Calculated properties

Pt4Cu (space group I4/m) by HSE06 hybrid DFT → density of states within about 0.2 eV of the Fermi energy 0.666 states/eV per atom, arithmetic mean of the Voigt and Reuss shear moduli 66.01 GPa, Hill Young's modulus E$_H$ 181.5 GPa, C$_{11}$ 305.4 GPa, C$_{12}$ 185.4 GPa, C$_{13}$ 223.2 GPa
CdYAuGa (space group F$\bar{4}$3m) by rSCAN (remark: doubtful) → density of states within about 0.2 eV of the Fermi energy 0.336 states/eV per atom, Fermi velocity averaged over the Fermi surface 8.603 10⁵ m/s
Ta$_3$C$_2$ (space group R$\bar{3}$c) by HSE06 hybrid DFT → density of states within about 0.2 eV of the Fermi energy 0.384 states/eV per atom
YNi$_3$Cu$_2$ (space group P6/mmm), (0001) biaxial strain, ε = +1.5% by vdW-DF3-opt2 → density of states within about 0.2 eV of the Fermi energy 0.706 states/eV per atom, E$_{strain}$ 4.165 meV/atom, mean biaxial stress (tension positive) 3.820 GPa
SnGe$_3$C$_2$ (space group P3m1), (0001) biaxial strain, ε = -1.6% by DFT-LDA → density of states within about 0.2 eV of the Fermi energy 0.166 states/eV per atom
V$_4$InZnC$_2$ (space group P$\bar{6}$m2) by HSE03 → density of states within about 0.2 eV of the Fermi energy 0.374 states/eV per atom
Nb2W3Mo4 (space group P-3m1) by HSE12s → density of states within about 0.2 eV of the Fermi energy 0.319 states/eV per atom
ZrC (space group P6/mmm), on the lattice of ZrO by OFR2 → density of states within about 0.2 eV of the Fermi energy 0.653 states/eV per atom
germanium antimonide (space group Fm$\bar{3}$m) by r2SCAN meta-GGA → density of states within about 0.2 eV of the Fermi energy 0.453 states/eV per atom, unscreened plasma energy averaged over polarisation directions 10.86 eV, ⟨ρλ⟩ (orientational average) 6.613 10⁻¹⁶ Ω m²
V$_3$Ag (space group Pm$\bar{3}$n) by WC → density of states within about 0.2 eV of the Fermi energy 1.578 states/eV per atom, spin polarisation of the electronic states near the Fermi level 15.91 %, maximum site-projected spin moment 0.241 μ_B
BaCu$_2$Al (space group R$\bar{3}$m) by HSE06 hybrid DFT → density of states within about 0.2 eV of the Fermi energy 0.448 states/eV per atom, Fermi velocity averaged over the Fermi surface 6.574 10⁵ m/s
hexagonal Sb$_2$Te (space group P$\bar{3}$m1), +3% equibiaxial strain in (0001), other strain components zero by r2SCAN+D3(BJ) → density of states within about 0.2 eV of the Fermi energy 0.049 states/eV per atom, E$_{strain}$ 18.28 meV/atom, mean biaxial stress (tension positive) 2.909 GPa
IrCu$_2$Al$_4$ (space group Cmmm) by r2SCAN meta-GGA → density of states within about 0.2 eV of the Fermi energy 0.221 states/eV per atom
CuSnS$_3$ (space group R$\bar{3}$), -2.25% strain along [0001], no Poisson relaxation by r2SCAN-L → density of states within about 0.2 eV of the Fermi energy 0.745 states/eV per atom
Zr$_3$ON (space group R$\bar{3}$) by DFT (PBEsol) → density of states within about 0.2 eV of the Fermi energy 0.492 states/eV per atom, arithmetic mean of the Voigt and Reuss shear moduli 114.3 GPa, Hill Young's modulus E$_H$ 288.1 GPa, C$_{11}$ 359.2 GPa, C$_{12}$ 107.8 GPa, C$_{13}$ 133.1 GPa
TiFeNiAl (space group F$\bar{4}$3m), (001) biaxial strain, ε = +4.5% by HSE06 hybrid DFT (remark: doubtful) → density of states within about 0.2 eV of the Fermi energy 0.277 states/eV per atom, spin polarisation of the electronic states near the Fermi level 63.97 %, maximum site-projected spin moment 1.847 μ_B
MgIr$_2$In (space group P4/mmm) by DFT (PBEsol) → density of states within about 0.2 eV of the Fermi energy 0.304 states/eV per atom, Fermi velocity averaged over the Fermi surface 8.080 10⁵ m/s, arithmetic mean of the Voigt and Reuss shear moduli 88.33 GPa, Hill Young's modulus E$_H$ 228.4 GPa, C$_{11}$ 319.8 GPa, C$_{12}$ 83.71 GPa
L12 TiCo$_3$ (space group Pm$\bar{3}$m) by DFT (PBEsol) → density of states within about 0.2 eV of the Fermi energy 1.396 states/eV per atom, Fermi velocity averaged over the Fermi surface 2.264 10⁵ m/s, spin polarisation of the electronic states near the Fermi level -34.69 %, maximum site-projected spin moment 0.892 μ_B
Sr$_5$Mg (space group P$\bar{6}$2m), in the Ca$_5$Mg lattice by DFT (PBEsol) (remark: doubtful: the average over energy may be far from the value at the Fermi level itself, and can even change the other way) → density of states within about 0.2 eV of the Fermi energy 0.911 states/eV per atom
Ta2ZrC3 (space group Immm) by DFT (PBEsol) → density of states within about 0.2 eV of the Fermi energy 0.287 states/eV per atom, unscreened plasma energy averaged over polarisation directions 6.709 eV, ⟨ρλ⟩ (orientational average) 9.087 10⁻¹⁶ Ω m²
Mg4RhPd (space group P4/mmm) by DFT (PBEsol) → density of states within about 0.2 eV of the Fermi energy 0.353 states/eV per atom, arithmetic mean of the Voigt and Reuss shear moduli 37.74 GPa, Hill Young's modulus E$_H$ 95.25 GPa, C$_{11}$ 116.7 GPa, C$_{12}$ 69.29 GPa, C$_{13}$ 53.18 GPa
Ti$_4$PAsBiSb (space group P2/m), (001) biaxial strain, ε = +1.5% by HISS+SOC → density of states within about 0.2 eV of the Fermi energy 0.368 states/eV per atom, E$_{strain}$ 4.900 meV/atom, mean biaxial stress (tension positive) 2.796 GPa
Hf$_2$GaZn$_3$ (space group R$\bar{3}$m) by HSE06 hybrid DFT → density of states within about 0.2 eV of the Fermi energy 0.565 states/eV per atom
Cu$_2$SnTe$_3$ (space group Imm2), (001) biaxial strain, ε = -0.8% by r2SCAN meta-GGA → density of states within about 0.2 eV of the Fermi energy 0.090 states/eV per atom, E$_{strain}$ 0.738 meV/atom, mean biaxial stress (tension positive) -0.521 GPa
Rh$_2$CoAl$_3$ (space group P4/mmm) by DFT-LDA → density of states within about 0.2 eV of the Fermi energy 0.321 states/eV per atom, maximum site-projected spin moment 0.000 μ_B
Sn$_2$Si$_3$ (space group Cm), in the Ge$_2$Si$_3$ lattice by vdW-DF2 → density of states within about 0.2 eV of the Fermi energy 0.068 states/eV per atom
MgTiCuZn (space group F-43m), at 15 GPa by DFT-LDA → density of states within about 0.2 eV of the Fermi energy 0.478 states/eV per atom, Fermi velocity averaged over the Fermi surface 4.430 10⁵ m/s
Y$_2$Pt$_3$PdAl$_2$ (space group P3m1) by rev-vdW-DF2 → density of states within about 0.2 eV of the Fermi energy 0.531 states/eV per atom
Ga$_3$AlAs$_3$N (space group Pmm2), in the Ga$_3$AlP$_3$N lattice by DFT-LDA → density of states within about 0.2 eV of the Fermi energy 0.042 states/eV per atom
2H-tantalum disulphide, (0001) biaxial strain, ε = -1.5% by MS1 → density of states within about 0.2 eV of the Fermi energy 0.724 states/eV per atom
Sc$_2$HfTe$_4$ (space group Cmmm) by rev-vdW-DF2 → density of states within about 0.2 eV of the Fermi energy 0.598 states/eV per atom
Cu$_2$Al$_3$ (space group P$\bar{3}$m1), [11$\bar{2}$0] axis strained uniaxially by -1% by r2SCAN meta-GGA → density of states within about 0.2 eV of the Fermi energy 0.208 states/eV per atom, E$_{strain}$ 0.700 meV/atom, uniaxial stress σ (positive in tension) -1.578 GPa